Computed values

Crystal; System; Method; Remark; Result
amorphous ternary oxide containing gallium and zinc in a mole ratio of 1 to 1; "Zn atom (bonded to 4 O; 2.95 Å from the defect) at an O vacancy (charge +2; the missing O was bonded to 3 Ga; nearest metals Ga at 1.8 Å, Ga at 2.2 Å, Ga at 2.5 Å, Zn at 2.9 Å and Zn at 3.8 Å)"; HSE06 on r2SCAN geometries; "such values missed their lab check; a learned potential made the glass; includes a lasting rearrangement of the glass"; C_Q (e²qQ/h) of ⁶⁷Zn -24.8 MHz
amorphous ternary oxide containing indium and zinc in a mole ratio of 1 to 5; "Zn atom (bonded to 4 O; 2.82 Å from the defect) at interstitial H (charge +1; as a hydroxyl; nearest metals Zn at 2.4 Å, Zn at 2.4 Å, Zn at 2.5 Å, Zn at 2.8 Å and Zn at 2.8 Å)"; LAK on r2SCAN geometries; "such values missed their lab check; a learned potential made the glass"; C_Q (e²qQ/h) of ⁶⁷Zn -16.7 MHz
amorphous InGaZnO4 quenched at 3 K/ps; "Zn atom (bonded to 4 O; 2.81 Å from the defect) at an O vacancy (charge +2; the missing O was bonded to 1 Ga and 2 Zn; nearest metals Zn at 2.2 Å, Ga at 2.7 Å, Zn at 2.8 Å, Zn at 3.0 Å and Ga at 3.5 Å)"; HSE06 on r2SCAN geometries; "such values missed their lab check; a learned potential made the glass; includes a lasting rearrangement of the glass"; C_Q (e²qQ/h) of ⁶⁷Zn -12.5 MHz
amorphous ternary oxide containing indium and zinc in a mole ratio of 1 to 1; "Zn atom (bonded to 4 O; 3.47 Å from the defect) at an O vacancy with one H 4.2 Å away (charge +1; as H on metal; the missing O was bonded to 3 In and 1 Zn; the metals nearest to the vacant site are In at 2.0 Å, In at 2.3 Å, In at 2.5 Å, Zn at 2.6 Å and Zn at 2.6 Å)"; r²SCAN; "such values missed their lab check; a learned potential made the glass"; "C_Q (e²qQ/h) of ⁶⁷Zn 21.8 MHz; asymmetry η_Q of the quadrupole coupling tensor 0.48"
amorphous ternary oxide containing gallium and zinc in a mole ratio of 2 to 1; "Zn atom (bonded to 4 O; 3.70 Å from the defect) at an O vacancy (charge 0; the missing O was bonded to 3 Ga; nearest metals Ga at 1.4 Å, Ga at 2.2 Å, Ga at 2.8 Å, Zn at 3.3 Å and Ga at 3.3 Å)"; LAK on r2SCAN geometries; "such values missed their lab check; a learned potential made the glass"; C_Q (e²qQ/h) of ⁶⁷Zn -16.9 MHz
a-InGaZnO (In:Ga:Zn = 3:1:1); "Zn atom (bonded to 4 O; 3.46 Å from the defect) at an O vacancy (charge 0; the missing O was bonded to 2 In and 1 Ga; nearest metals In at 1.6 Å, Ga at 1.7 Å, In at 2.2 Å, In at 3.1 Å and Zn at 3.5 Å)"; HSE06 on r2SCAN geometries; "such values missed their lab check; a learned potential made the glass"; C_Q (e²qQ/h) of ⁶⁷Zn 23.3 MHz
a-InGaZnO (In:Ga:Zn = 1:4:1); "Zn atom (bonded to 5 O; 2.60 Å from the defect) at an O vacancy holding one H (charge +1; as H on metal; the missing O was bonded to 3 Ga and 1 Zn; nearest metals Ga at 1.8 Å, Ga at 2.0 Å, Ga at 2.4 Å, Zn at 2.6 Å and Ga at 3.6 Å)"; r²SCAN; "such values missed their lab check; a learned potential made the glass"; "C_Q (e²qQ/h) of ⁶⁷Zn -30.5 MHz; asymmetry η_Q of the quadrupole coupling tensor 0.60"
amorphous ternary oxide containing gallium and zinc in a mole ratio of 1 to 5; Zn atom (bonded to 4 O at 1.94 to 2.06 Å) (the higher in coupling of 2 such), quenched sample no. 3, free of defects; HSE06 on r2SCAN geometries; "such values missed their lab check; a learned potential made the glass"; C_Q (e²qQ/h) of ⁶⁷Zn 20.3 MHz
amorphous In-Zn oxide (In:Zn = 1:2); "Zn atom (bonded to 4 O; 3.97 Å from the defect) at an O vacancy holding one H (charge +1; as H on metal; the missing O was bonded to 4 Zn; nearest metals Zn at 1.8 Å, Zn at 1.8 Å, Zn at 2.0 Å, Zn at 2.4 Å and Zn at 3.1 Å)"; r²SCAN; "such values missed their lab check; a learned potential made the glass"; "C_Q (e²qQ/h) of ⁶⁷Zn 16.1 MHz; asymmetry η_Q of the quadrupole coupling tensor 0.89"
amorphous ternary oxide containing gallium and zinc in a mole ratio of 1 to 2; "Zn atom (bonded to 5 O; 3.04 Å from the defect) at an O vacancy (charge +2; the missing O was bonded to 2 Ga and 1 Zn; nearest metals Zn at 2.8 Å, Ga at 2.9 Å, Ga at 3.0 Å, Zn at 3.0 Å and Ga at 3.3 Å)"; r²SCAN; "such values missed their lab check; a learned potential made the glass; includes a lasting rearrangement of the glass; the sign means little, as η is near 1"; "C_Q (e²qQ/h) of ⁶⁷Zn 16.0 MHz; asymmetry η_Q of the quadrupole coupling tensor 0.97"
a-InGaZnO (In:Ga:Zn = 1:1:2); Zn atom (bonded to 4 O at 1.91 to 2.13 Å), quenched sample no. 8, free of defects; HSE06 on r2SCAN geometries; "such values missed their lab check; a learned potential made the glass"; C_Q (e²qQ/h) of ⁶⁷Zn 25.6 MHz
amorphous In-Ga-Zn oxide (In:Ga:Zn = 2:1:3); "Zn atom (bonded to 4 O; 3.46 Å from the defect) at an O vacancy holding one H (charge +1; as H on metal; the missing O was bonded to 1 In, 1 Ga and 2 Zn; nearest metals Zn at 1.8 Å, Zn at 1.9 Å, In at 2.2 Å, Ga at 2.3 Å and Zn at 3.4 Å)"; HSE06 on r2SCAN geometries; "such values missed their lab check; a learned potential made the glass"; C_Q (e²qQ/h) of ⁶⁷Zn 23.9 MHz
a-InGaZnO (In:Ga:Zn = 5:1:3); "Zn atom (bonded to 4 O; 2.43 Å from the defect) at an O vacancy (charge +2; the missing O was bonded to 2 In and 2 Zn; nearest metals In at 2.1 Å, Zn at 2.4 Å, In at 2.6 Å, Zn at 2.8 Å and Zn at 2.8 Å)"; HSE06 on r2SCAN geometries; "such values missed their lab check; a learned potential made the glass; includes a lasting rearrangement of the glass"; C_Q (e²qQ/h) of ⁶⁷Zn 30.1 MHz
a-InGaZnO (In:Ga:Zn = 3:1:2); "Zn atom (bonded to 4 O; 2.99 Å from the defect) at an O vacancy holding one H (charge +1; as H on metal; the missing O was bonded to 3 In and 1 Ga; nearest metals Ga at 1.9 Å, In at 2.2 Å, In at 2.3 Å, In at 2.7 Å and Zn at 3.0 Å)"; r²SCAN; "such values missed their lab check; a learned potential made the glass"; "C_Q (e²qQ/h) of ⁶⁷Zn 30.2 MHz; asymmetry η_Q of the quadrupole coupling tensor 0.51"
amorphous ternary oxide containing indium and zinc in a mole ratio of 1 to 3; "Zn atom (bonded to 4 O; 3.99 Å from the defect) (the lower in coupling of 2 such) at an O vacancy with one H 3.9 Å away (charge -1; as H on metal; the missing O was bonded to 1 In and 3 Zn; the metals nearest to the vacant site are Zn at 1.5 Å, Zn at 1.7 Å, Zn at 1.8 Å, Zn at 2.6 Å and Zn at 2.9 Å)"; LAK on r2SCAN geometries; "such values missed their lab check; a learned potential made the glass; metals trap two of the electrons, and in HSE06 such forms are almost never as stable as charge +1"; C_Q (e²qQ/h) of ⁶⁷Zn -20.8 MHz
amorphous In-Ga-Zn oxide (In:Ga:Zn = 2:3:1); Zn atom (bonded to 4 O at 1.89 to 2.30 Å), defect-free, quenched sample 5; HSE06 on r2SCAN geometries; "such values missed their lab check; a learned potential made the glass"; C_Q (e²qQ/h) of ⁶⁷Zn 32.7 MHz
a-InGaZnO (In:Ga:Zn = 1:1:4); "Zn atom (bonded to 4 O; to 5 O without the defect; 2.07 Å from the defect) at an O vacancy with one H 3.4 Å away (charge -1; as H on metal; the missing O was bonded to 1 Ga and 2 Zn; the metals nearest to the vacant site are Zn at 1.6 Å, Zn at 1.7 Å, Zn at 2.1 Å, Zn at 2.2 Å and Zn at 3.3 Å)"; r²SCAN; "such values missed their lab check; a learned potential made the glass; it may ionize in a larger cell; metals trap two of the electrons, and in HSE06 such forms are almost never as stable as charge +1; includes a lasting rearrangement of the glass"; "C_Q (e²qQ/h) of ⁶⁷Zn 33.3 MHz; asymmetry η_Q of the quadrupole coupling tensor 0.63"
amorphous In-Ga-Zn oxide (In:Ga:Zn = 2:1:2); "Zn atom (bonded to 4 O; to 5 O without the defect; 3.99 Å from the defect) at an O vacancy holding two H (charge 0; as two H on metals; the missing O was bonded to 2 In and 1 Zn; nearest metals Zn at 2.0 Å, In at 2.1 Å, Zn at 2.9 Å, In at 3.1 Å and Zn at 3.4 Å)"; r²SCAN; "such values missed their lab check; a learned potential made the glass; includes a lasting rearrangement of the glass"; "C_Q (e²qQ/h) of ⁶⁷Zn -25.2 MHz; asymmetry η_Q of the quadrupole coupling tensor 0.39"
amorphous ternary oxide containing indium and zinc in a mole ratio of 5 to 1; Zn atom (bonded to 4 O at 1.90 to 2.11 Å), quenched sample no. 6, free of defects; r²SCAN; "such values missed their lab check; a learned potential made the glass"; "C_Q (e²qQ/h) of ⁶⁷Zn 22.7 MHz; asymmetry η_Q of the quadrupole coupling tensor 0.71"
a-InGaZnO (In:Ga:Zn = 5:1:6); "Zn atom (bonded to 4 O; 3.03 Å from the defect) at an O vacancy holding one H (charge -1; as H on metal; the missing O was bonded to 2 In and 2 Zn; nearest metals Zn at 1.8 Å, In at 1.9 Å, In at 1.9 Å, Zn at 2.5 Å and Zn at 3.1 Å)"; LAK on r2SCAN geometries; "such values missed their lab check; a learned potential made the glass; the structure isn't a minimum in HSE06; metals trap two of the electrons, and in HSE06 such forms are almost never as stable as charge +1"; C_Q (e²qQ/h) of ⁶⁷Zn -20.7 MHz
amorphous ternary oxide containing gallium and zinc in a mole ratio of 5 to 1; "Zn atom (bonded to 4 O; 2.52 Å from the defect) at interstitial H (charge -1; as a hydroxyl; nearest metals Ga at 2.5 Å, Zn at 2.5 Å, Ga at 2.6 Å, Ga at 2.7 Å and Ga at 2.9 Å)"; r²SCAN; "such values missed their lab check; a learned potential made the glass; metals trap two of the electrons"; "C_Q (e²qQ/h) of ⁶⁷Zn 19.0 MHz; asymmetry η_Q of the quadrupole coupling tensor 0.82"
amorphous In-Ga-Zn oxide (In:Ga:Zn = 2:1:1); "Zn atom (bonded to 4 O; to 3 O without the defect; 2.40 Å from the defect) at interstitial H (charge -1; as a hydroxyl; nearest metals Zn at 2.4 Å, Zn at 2.4 Å, Ga at 2.8 Å, In at 2.9 Å and Ga at 3.0 Å)"; r²SCAN; "such values missed their lab check; a learned potential made the glass; it may ionize in a larger cell; metals trap two of the electrons, and in HSE06 such forms are almost never as stable as charge +1; the sign means little, as η is near 1"; "C_Q (e²qQ/h) of ⁶⁷Zn 26.0 MHz; asymmetry η_Q of the quadrupole coupling tensor 0.92"
amorphous ternary oxide containing indium and zinc in a mole ratio of 2 to 1; "Zn atom (bonded to 4 O; 3.74 Å from the defect) at interstitial H (charge -1; as a hydroxyl; nearest metals Zn at 2.5 Å, In at 2.5 Å, Zn at 2.5 Å, In at 2.9 Å and Zn at 3.1 Å)"; LAK on r2SCAN geometries; "such values missed their lab check; a learned potential made the glass; it may ionize in a larger cell; metals trap two of the electrons, and in HSE06 such forms are almost never as stable as charge +1"; C_Q (e²qQ/h) of ⁶⁷Zn 18.2 MHz
amorphous In-Ga-Zn oxide (In:Ga:Zn = 1:3:2); "Zn atom (bonded to 4 O; 2.50 Å from the defect) at interstitial H (charge -1; as a hydroxyl; nearest metals Ga at 2.4 Å, Zn at 2.5 Å, In at 2.6 Å, Zn at 2.8 Å and Zn at 2.8 Å)"; LAK on r2SCAN geometries; "such values missed their lab check; a learned potential made the glass; metals trap two of the electrons, and in HSE06 such forms are almost never as stable as charge +1"; C_Q (e²qQ/h) of ⁶⁷Zn -28.8 MHz